PBEsol gives SnGeSiS6 [P2] (remark: doubtful: the result may have an error that comes from the set-up or the analysis) an average first-shell bond length around the S site of 2.235 Å.
PBEsol gives KInH2S2 [Pm] an average first-shell bond length around the S site of 1.365 Å.
PBEsol gives Al1 Ga1 S3 [Cm, no. 8] an average first-shell bond length around the S site of 2.375 Å.
PBEsol gives As1 Au1 P2 S7 [C2, no. 5] an average first-shell bond length around the S site of 2.078 Å.
r2SCAN+rVV10 predicts that PbCdS2 [Cm] has an average first-shell bond length around the S site of 2.800 Å.
PBE gives Ta3S4 [C2/m] an average first-shell bond length around the S site of 2.540 Å.
PBEsol predicts that Al6 S7 [P21/m, no. 11] has an average first-shell bond length around the S site of 2.418 Å.
PBE+D3(BJ) predicts that Ga1 Ge1 S8 Sb3 Sn1 [Pm, no. 6] has an average first-shell bond length around the S site of 2.930 Å.
PBE predicts that Al1 Ga1 In2 S6 [Cm, no. 8] has an average first-shell bond length around the S site of 2.466 Å.
PBEsol gives S5 Ta1 V1 [P2/m, no. 10] an average first-shell bond length around the S site of 2.341 Å.
PBEsol predicts that Ag1 K1 S4 Sc2 [P2/m, no. 10] has an average first-shell bond length around the S site of 2.679 Å.
PBE+D3(BJ) predicts that Bi1 S3 Sb1 [C2/m, no. 12] has an average first-shell bond length around the S site of 2.766 Å.
PBEsol gives ZrS2 (zirconium disulphide) [P21/c, no. 14] an average first-shell bond length around the S site of 2.597 Å.
r²SCAN gives InAl3S6 [Cm] an average first-shell bond length around the S site of 2.364 Å.
r²SCAN gives Al1 In1 S3 [Cm, no. 8] an average first-shell bond length around the S site of 2.398 Å.
PBEsol predicts that Al1 Ga2 In1 S6 [Cm, no. 8] has an average first-shell bond length around the S site of 2.406 Å.